Compound & Method & Al-H bond length of the adsorbed species [angstrom] \\
\hline
AlH(N(CH$_{3}$)$_{2}$)2* on Al/Sc-terminated Al$_{3}$Sc(111) & rev-vdW-DF2 & 1.67 \\